Calculated properties

compound  symmetry  method  result
Th2IrAs2  P6_3/mmc, hexagonal  DFT-r2SCAN  average volume of thorium atoms by Bader partitioning 22.7 Å³; average volume of iridium atoms by Bader partitioning 22.2 Å³; average volume of arsenic atoms by Bader partitioning 25.6 Å³
FeIrAl2  P4/mmm, tetragonal  DFT-r2SCAN  average volume of iron atoms by Bader partitioning 17.3 Å³; average volume of iridium atoms by Bader partitioning 23.5 Å³; average volume of aluminum atoms by Bader partitioning 5.8 Å³
Rb2MnSnS4  I-4, tetragonal  r2SCAN+rVV10  average volume of rubidium atoms by Bader partitioning 28.2 Å³; average volume of manganese atoms by Bader partitioning 15.1 Å³; average volume of tin atoms by Bader partitioning 18.8 Å³; average volume of sulfur atoms by Bader partitioning 34.3 Å³
C6H12N2O8S2  P-1, triclinic  r2SCAN+rVV10  average volume of carbon atoms by Bader partitioning 10.6 Å³; average volume of hydrogen atoms by Bader partitioning 3.4 Å³; average volume of oxygen atoms by Bader partitioning 17.2 Å³; average volume of nitrogen atoms by Bader partitioning 12.7 Å³; average volume of sulfur atoms by Bader partitioning 3.7 Å³
KTbS2  R-3m  r2SCAN+rVV10  average volume of potassium atoms by Bader partitioning 20.6 Å³; average volume of terbium atoms by Bader partitioning 16.2 Å³; average volume of sulfur atoms by Bader partitioning 32.9 Å³
SiSeS  Ima2, orthorhombic  r2SCAN+rVV10  average volume of silicon atoms by Bader partitioning 6.9 Å³; average volume of selenium atoms by Bader partitioning 37.9 Å³; average volume of sulfur atoms by Bader partitioning 33.9 Å³
C15H7FO2  P-1  r2SCAN+rVV10  average volume of carbon atoms by Bader partitioning 9.8 Å³; average volume of hydrogen atoms by Bader partitioning 6.7 Å³; average volume of oxygen atoms by Bader partitioning 16.5 Å³; average volume of fluorine atoms by Bader partitioning 16.1 Å³
Sr3Ga4Ge4  C2/m, monoclinic  DFT-r2SCAN  average volume of strontium atoms by Bader partitioning 20.1 Å³; average volume of gallium atoms by Bader partitioning 22.5 Å³; average volume of germanium atoms by Bader partitioning 27.5 Å³
GdHSe  P-6m2, hexagonal  DFT-r2SCAN  average volume of gadolinium atoms by Bader partitioning 16.1 Å³; average volume of hydrogen atoms by Bader partitioning 7.6 Å³; average volume of selenium atoms by Bader partitioning 27.9 Å³
Tl3Re2OCl10  I4/mmm, tetragonal  r2SCAN+rVV10  average volume of thallium atoms by Bader partitioning 29.4 Å³; average volume of rhenium atoms by Bader partitioning 12.5 Å³; average volume of oxygen atoms by Bader partitioning 13.2 Å³; average volume of chlorine atoms by Bader partitioning 27.8 Å³
V6Fe7  R-3m, rhombohedral  DFT-r2SCAN  average volume of vanadium atoms by Bader partitioning 11.4 Å³; average volume of iron atoms by Bader partitioning 13.1 Å³
MgFeGe  P4/nmm, tetragonal  DFT-r2SCAN  average volume of magnesium atoms by Bader partitioning 6.2 Å³; average volume of iron atoms by Bader partitioning 14.0 Å³; average volume of germanium atoms by Bader partitioning 27.9 Å³
FeCoPdPt  I-4m2, tetragonal  DFT-r2SCAN  average volume of iron atoms by Bader partitioning 10.2 Å³; average volume of cobalt atoms by Bader partitioning 10.8 Å³; average volume of palladium atoms by Bader partitioning 15.2 Å³; average volume of platinum atoms by Bader partitioning 18.1 Å³
Ba3ZnO  Pm-3m, cubic  r2SCAN+rVV10  average volume of barium atoms by Bader partitioning 31.4 Å³; average volume of zinc atoms by Bader partitioning 49.5 Å³; average volume of oxygen atoms by Bader partitioning 16.1 Å³
Sc4MgFe  F-43m, cubic  DFT-r2SCAN  average volume of scandium atoms by Bader partitioning 16.9 Å³; average volume of magnesium atoms by Bader partitioning 24.7 Å³; average volume of iron atoms by Bader partitioning 35.8 Å³
BaZrP  P4/nmm, tetragonal  r2SCAN+rVV10  average volume of barium atoms by Bader partitioning 42.7 Å³; average volume of zirconium atoms by Bader partitioning 17.6 Å³; average volume of phosphorus atoms by Bader partitioning 34.2 Å³
NiPS  P2_1/c, monoclinic  DFT-r2SCAN  average volume of nickel atoms by Bader partitioning 10.8 Å³; average volume of phosphorus atoms by Bader partitioning 16.9 Å³; average volume of sulfur atoms by Bader partitioning 19.7 Å³
Sc2V4Cu3C3  C2/c, monoclinic  DFT-r2SCAN  average volume of scandium atoms by Bader partitioning 10.5 Å³; average volume of vanadium atoms by Bader partitioning 9.7 Å³; average volume of copper atoms by Bader partitioning 17.4 Å³; average volume of carbon atoms by Bader partitioning 11.8 Å³
TiAs2Te6  C2/m, monoclinic  r2SCAN+rVV10  average volume of titanium atoms by Bader partitioning 11.0 Å³; average volume of arsenic atoms by Bader partitioning 19.7 Å³; average volume of tellurium atoms by Bader partitioning 33.8 Å³
NaBi(CO3)2  C2/c, monoclinic  DFT-r2SCAN  average volume of sodium atoms by Bader partitioning 8.9 Å³; average volume of bismuth atoms by Bader partitioning 17.8 Å³; average volume of carbon atoms by Bader partitioning 3.1 Å³; average volume of oxygen atoms by Bader partitioning 15.2 Å³
C6H6OS4  Cc, monoclinic  r2SCAN+rVV10  average volume of carbon atoms by Bader partitioning 9.1 Å³; average volume of hydrogen atoms by Bader partitioning 6.1 Å³; average volume of oxygen atoms by Bader partitioning 17.8 Å³; average volume of sulfur atoms by Bader partitioning 25.8 Å³
Cr4Mn2Zn3N3  C2/c, monoclinic  DFT-r2SCAN  average volume of chromium atoms by Bader partitioning 10.3 Å³; average volume of manganese atoms by Bader partitioning 10.9 Å³; average volume of zinc atoms by Bader partitioning 16.0 Å³; average volume of nitrogen atoms by Bader partitioning 9.5 Å³
Zr2RuPtBi2  I-42d, tetragonal  DFT-r2SCAN  average volume of zirconium atoms by Bader partitioning 15.7 Å³; average volume of ruthenium atoms by Bader partitioning 22.9 Å³; average volume of platinum atoms by Bader partitioning 26.0 Å³; average volume of bismuth atoms by Bader partitioning 27.1 Å³
CsAg2ReBr8  P-1, triclinic  r2SCAN+rVV10  average volume of cesium atoms by Bader partitioning 37.2 Å³; average volume of silver atoms by Bader partitioning 20.8 Å³; average volume of rhenium atoms by Bader partitioning 14.7 Å³; average volume of bromine atoms by Bader partitioning 33.5 Å³